Calculated properties

The reaction O-H* + Ru(tmm)(CO)3 → O-Ru(CO)3(tmm·H)* (Ru(tmm)(CO)3 = tricarbonyl(trimethylenemethane)ruthenium) on amorphous HfO2 with 6.7 OH per nm² (1.19 nm² cell, gas at 10 Pa) was studied in transition-state theory on ωB97M-V//r2SCAN+rVV10 (remark: r2SCAN+rVV10 missed its lab check on sticking probabilities; one patch of a glass that a learned potential made), where its activation energy for reaction out of the adsorbed state from the Arrhenius equation at 250 °C equals 1.45 eV, its log10 of the first-order rate constant for reaction of the adsorbed species, in s⁻¹, at 250 °C equals -2.6, its log10(k_rev/s⁻¹) at 250 °C equals 1.4 and its log₁₀ of the forward reaction rate per surface site (s⁻¹) at 250 °C, back reaction ignored equals -7.5. The reaction RuO4 → RuO3* + O* at a full inhibitor layer of butanethiol (bound by BuSH → C4H9S* + ½ H2; 5.6 per nm²), less one molecule per cell, on bare TiN(100) slab (1.78 nm² supercell, gas pressure 10 Pa) was studied in transition-state theory on r2SCAN+rVV10 (remark: not checked against measurements; from a constrained structure, not a true saddle; its electronic state is in doubt; the adsorbed precursor is ionized, so this holds only at about one per cell; the inhibitors move aside, over an unknown barrier; the reference layer relaxed to a lower form; the top may be a constrained point on the way into the layer; with estimated vibrations), where its activation energy for reaction out of the adsorbed state from the Arrhenius equation at 250 °C equals 0.47 eV, its log10 A (s⁻¹), reaction from the adsorbed state, 250 °C equals 12.1 and its log10 of the first-order rate constant for reaction of the adsorbed species, in s⁻¹, at 250 °C equals 7.6. The reaction Si-H* + MoO2Cl2 → Si-MoO2Cl* + HCl on Si(110) covered by a monolayer of hydrogen (one atom bound to each uppermost Si) (1.25 nm² supercell, gas pressure 10 Pa) was studied in transition-state theory on rev-vdW-DF2//r2SCAN+rVV10 (remark: this method missed its lab check on sticking probabilities; a higher saddle may lie on the way; a spin crossing wasn't calculated; from a constrained structure, not a true saddle; with estimated vibrations), where its activation energy for reaction out of the adsorbed state from the Arrhenius equation at 250 °C equals 0.94 eV, its log10 of the first-order rate constant for reaction of the adsorbed species, in s⁻¹, at 250 °C equals 2.8 and its log10 of the reaction probability per impingement at T = 250 °C equals -11.4. Within transition-state theory on optB88-vdW//r2SCAN+rVV10, the reaction Mo(cht)(CO)3 → Mo(cht)(CO)2* + CO (Mo(cht)(CO)3 = tricarbonyl(cycloheptatriene)molybdenum) at a full inhibitor layer of acetylacetone (enol) (bound by Hacac + OH* → C5H7O2* + H2O; 3.6 per nm²), less one molecule per cell, on amorphous Al2O3 film surface with an areal OH density of 7.2/nm² (1.11 nm² supercell, gas pressure 10 Pa) (remark: not checked against measurements; a lower path may exist; an unconfirmed saddle; one patch of a glass that a learned potential made; the slab has a lower form; with estimated vibrations) is found to have an activation energy for reaction out of the adsorbed state from the Arrhenius equation at 250 °C of 2.78 eV, a log10 of the first-order rate constant for reaction of the adsorbed species, in s⁻¹, at 250 °C of -14.9, a log10(k_rev/s⁻¹) at 250 °C of 10.3 and a log10 of the reaction probability per impingement at T = 250 °C of -25.3. The reaction Ru(EtCp)2 → C14H17Ru* + H* (by C-H scission; Ru(EtCp)2 = bis(ethylcyclopentadienyl)ruthenium) at a full inhibitor layer of aniline (bound by aniline + OH* → C6H6N* + H2O; 4.2 per nm²) on Cu2O(100) with 5.6 bridging OH/nm² (model of native copper oxide) (1.43 nm² supercell, gas pressure 10 Pa) was studied in transition-state theory on rev-vdW-DF2//r2SCAN+rVV10 (remark: not checked against measurements; a surface atom is drawn up, over an unknown barrier; from a constrained structure, not a true saddle; with estimated vibrations), where its activation energy for reaction out of the adsorbed state from the Arrhenius equation at 250 °C equals 3.34 eV, its log10 of the first-order rate constant for reaction of the adsorbed species, in s⁻¹, at 250 °C equals -18.2 and its log10 of the reaction probability per impingement at T = 250 °C equals -31.6. The reaction O-H* + SiMe2(C2H4CF3)(NMe2) → O-SiMe2(C2H4CF3)* + HNMe2 (SiMe2(C2H4CF3)(NMe2) = (dimethylamino)dimethyl(3,3,3-trifluoropropyl)silane) on methyl-functionalized amorphous SiO2 (model of SiOCH) with 2.8 Si-CH3/nm² and 1.4 OH/nm² (1.45 nm² supercell, gas pressure 10 Pa) was studied in transition-state theory on HSE06-D3(BJ)//r2SCAN+rVV10 (remark: r2SCAN+rVV10 missed its lab check on sticking probabilities; one patch of a glass that a learned potential made; the slab may have a lower form), where its activation energy for reaction out of the adsorbed state from the Arrhenius equation at 250 °C equals 0.61 eV, its log10 of the first-order rate constant for reaction of the adsorbed species, in s⁻¹, at 250 °C equals 5.4, its log10(k_rev/s⁻¹) at 250 °C equals -2.2 and its log10 of the reaction probability per impingement at T = 250 °C equals -5.1. The reaction C3H7Cl2Si* + H2 → C3H8Cl2Si + H* at a full inhibitor layer of trichloro(propyl)silane (bound by Si(nPr)Cl3 + H* → SiC3H7Cl2* + HCl; 2.6 per nm²) on amorphous Si3N4 with surface densities of 4.3 NH2 and 4.3 NH per nm² (1.16 nm² supercell, gas pressure 10 Pa) was studied in transition-state theory on ωB97M-V//r2SCAN+rVV10 (remark: r2SCAN+rVV10 missed its lab check on layers' densities and losses; a higher saddle may lie on the way; its edge-sharing tetrahedra may be unusually reactive; one patch of a glass that a learned potential made; the slab has a lower form), where its activation energy for reaction out of the adsorbed state from the Arrhenius equation at 250 °C equals 2.19 eV, its log10 of the first-order rate constant for reaction of the adsorbed species, in s⁻¹, at 250 °C equals -11.1, its log10(k_rev/s⁻¹) at 250 °C equals -1.8 and its log10 of the reaction probability per impingement at T = 250 °C equals -23.9. The reaction O-H* + Hf(NMe2)4 → O-Hf(NMe2)3* + HNMe2 (Hf(NMe2)4 = tetrakis(dimethylamido)hafnium) at a full inhibitor layer of butanethiol (bound by BuSH + OH* → C4H9S* + H2O; 5.2 per nm²), less one molecule per cell, on amorphous InGaZnO4 film surface with an areal OH density of 6.9/nm² (1.16 nm² supercell, gas pressure 10 Pa) was studied in transition-state theory on r2SCAN+rVV10 (remark: not checked against measurements; a surface atom is drawn up, over an unknown barrier; an unconfirmed saddle; one patch of a glass that a learned potential made; the slab has a lower form; with estimated vibrations), where its activation energy for reaction out of the adsorbed state from the Arrhenius equation at 250 °C equals 1.34 eV, its log10 A (s⁻¹), reaction from the adsorbed state, 250 °C equals 10.0, its log10 of the first-order rate constant for reaction of the adsorbed species, in s⁻¹, at 250 °C equals -2.9, its log10(k_rev/s⁻¹) at 250 °C equals 8.6 and its log10 of the reaction probability per impingement at T = 250 °C equals -16.7. Within transition-state theory on optB88-vdW//r2SCAN+rVV10, the reaction HfCl4 → HfCl3* + Cl* at a full inhibitor layer of (dimethylamino)dimethyl(octyl)silane (bound by SiMe2(nOct)(NMe2) → SiC12H28N* + ½ H2; 1.3 per nm²), less one molecule per cell, on Cu (111), bare (1.48 nm² supercell, gas pressure 10 Pa) (remark: not checked against measurements; with estimated vibrations) is found to have an activation energy for reaction out of the adsorbed state from the Arrhenius equation at 250 °C of 0.27 eV, a log10 of the first-order rate constant for reaction of the adsorbed species, in s⁻¹, at 250 °C of 10.5, a log10(k_rev/s⁻¹) at 250 °C of 12.2 and a log₁₀ of the forward reaction rate per surface site (s⁻¹) at 250 °C, back reaction ignored of 4.1. The reaction HfI4 → HfI3* + I* at a full inhibitor layer of aniline (bound by aniline → C6H6N* + ½ H2; 1.9 per nm²), less one molecule per cell, on Ru (0001), bare (1.57 nm² supercell, gas pressure 10 Pa) was studied in transition-state theory on optB88-vdW//r2SCAN+rVV10 (remark: not checked against measurements; other bonds change too; with estimated vibrations), where its activation energy for reaction out of the adsorbed state from the Arrhenius equation at 250 °C equals 0.11 eV, its log10 of the first-order rate constant for reaction of the adsorbed species, in s⁻¹, at 250 °C equals 12.0, its log10(k_rev/s⁻¹) at 250 °C equals 11.6 and its log₁₀ of the forward reaction rate per surface site (s⁻¹) at 250 °C, back reaction ignored equals 3.9. The reaction [C4H9S]* + MoO2Cl2 → Cl* + [C4H9S]MoO2Cl at a full inhibitor layer of butanethiol (bound by BuSH → C4H9S* + ½ H2; 6.1 per nm²) on Co (0001), bare (1.47 nm² supercell, gas pressure 10 Pa) was studied in transition-state theory on rev-vdW-DF2//r2SCAN+rVV10 (remark: not checked against measurements; from a constrained structure, not a true saddle; the top may be a constrained point on the way into the layer; with estimated vibrations), where its activation energy for reaction out of the adsorbed state from the Arrhenius equation at 400 °C equals 2.86 eV, its log10 of the first-order rate constant for reaction of the adsorbed species, in s⁻¹, at 400 °C equals -9.3, its log10(k_rev/s⁻¹) at 400 °C equals 1.8 and its log10 of the reaction probability per impingement at T = 400 °C equals -23.4. The reaction HfCp(NMe2)3 → C11H22HfN3* + H* (by C-H scission; HfCp(NMe2)3 = (cyclopentadienyl)tris(dimethylamido)hafnium) at a full inhibitor layer of isopropanol (bound by iPrOH → C3H7O* + ½ H2; 4.0 per nm²), less one molecule per cell, on W (110), bare (1.48 nm² supercell, gas pressure 10 Pa) was studied in transition-state theory on optB88-vdW//r2SCAN+rVV10 (remark: not checked against measurements; an unconfirmed saddle; with estimated vibrations), where its activation energy for reaction out of the adsorbed state from the Arrhenius equation at 250 °C equals 0.98 eV, its log10 of the first-order rate constant for reaction of the adsorbed species, in s⁻¹, at 250 °C equals -1.2 and its log10 of the reaction probability per impingement at T = 250 °C equals -12.5. The reaction N-H* + Ru(EtCp)(NC4H4) → N-Ru(EtCp)* + pyrrole (Ru(EtCp)(NC4H4) = (ethylcyclopentadienyl)(pyrrolyl)ruthenium) on AlN(0001) fully covered by NH2 and NH3 in a 3:1 ratio, one per top Al site (1.00 nm² supercell, gas pressure 10 Pa) was studied in transition-state theory on r2SCAN+rVV10 (remark: this method missed its lab check on sticking probabilities; a higher saddle may lie on the way; other bonds change too; the polar slab has an unscreened field), where its activation energy for reaction out of the adsorbed state from the Arrhenius equation at 250 °C equals 2.19 eV, its log10 A (s⁻¹), reaction from the adsorbed state, 250 °C equals 13.6, its log10 of the first-order rate constant for reaction of the adsorbed species, in s⁻¹, at 250 °C equals -7.5, its log10(k_rev/s⁻¹) at 250 °C equals 6.8 and its log10 of the reaction probability per impingement at T = 250 °C equals -18.6. Within transition-state theory on optB88-vdW//r2SCAN+rVV10, the reaction WF6 → WF5* + F* on Mo (110), bare (1.12 nm² supercell, gas pressure 10 Pa) (remark: r2SCAN+rVV10 missed its lab check on sticking probabilities; a higher saddle may lie on the way; a lower path may exist; the adsorbed molecule has a nearly broken bond) is found to have an activation energy for reaction out of the adsorbed state from the Arrhenius equation at 250 °C of 0.57 eV, a log10 of the first-order rate constant for reaction of the adsorbed species, in s⁻¹, at 250 °C of 7.2 and a log₁₀ of the forward reaction rate per surface site (s⁻¹) at 250 °C, back reaction ignored of 4.1. Within transition-state theory on optB88-vdW//r2SCAN+rVV10, the reaction [C4H10O3P]H* + Hf(NMe2)4 → [C4H10O3P]Hf(NMe2)3* + HNMe2 (Hf(NMe2)4 = tetrakis(dimethylamido)hafnium) at a full inhibitor layer of butylphosphonic acid (bound by BuPO3H2 + OH* → PC4H10O3* + H2O; 4.5 per nm²) on hydroxylated ZrO2(-111) in the monoclinic phase, with 4.5 bridging OH/nm² (1.33 nm² supercell, gas pressure 10 Pa) (remark: not checked against measurements; an unconfirmed saddle; the reference layer relaxed to a lower form; with estimated vibrations) is found to have an activation energy for reaction out of the adsorbed state from the Arrhenius equation at 250 °C of 0.45 eV, a log10 of the first-order rate constant for reaction of the adsorbed species, in s⁻¹, at 250 °C of 5.5 and a log10 of the reaction probability per impingement at T = 250 °C of -5.0. The reaction Hf(NMe2)4 → C8H23HfN4* + H* (by C-H scission; Hf(NMe2)4 = tetrakis(dimethylamido)hafnium) at a full inhibitor layer of bis(dimethylamino)dimethylsilane (bound by SiMe2(NMe2)2 → SiC4H12N* + C2H6N*; 1.3 per nm²) on bare TiSi2 (C54) (001) (1.57 nm² supercell, gas pressure 10 Pa) was studied in transition-state theory on optB88-vdW//r2SCAN+rVV10 (remark: not checked against measurements; the slab has a lower form; with estimated vibrations), where its activation energy for reaction out of the adsorbed state from the Arrhenius equation at 250 °C equals 1.53 eV, its log10 of the first-order rate constant for reaction of the adsorbed species, in s⁻¹, at 250 °C equals -6.7 and its log10 of the reaction probability per impingement at T = 250 °C equals -18.3.